clean p(2×2)-reconstructed Si0.5Ge0.5(100) surface with asymmetric dimers, Cl atom (bonded to Mo) of intact adsorbed MoO2Cl2, coverage 0.82 × 10¹⁴ cm⁻²
functional: r2SCAN ΔSCF on r2SCAN+rVV10 geometries
remark: not checked against measurements; one random arrangement of the alloy; at best metastable, as a reacted form is lower
initial-state component of the Cl 2p3/2 binding energy shift with respect to Cl bound to Mo in gaseous MoO2Cl2: -0.76 eV

amorphous Al2O3 with 7.2 F per nm², Cl atom (bonded to Cl) of intact adsorbed Cl2, coverage 0.90 per nm²
functional: r2SCAN ΔSCF on r2SCAN+rVV10 geometries
remark: not checked against measurements; one small patch, and a learned potential made the glass; the surface is metastable, as it has a lower form
initial-state part of the Cl 2p3/2 XPS chemical shift relative to chlorine bonded to one neighboring chlorine in Cl2 vapor: 0.83 eV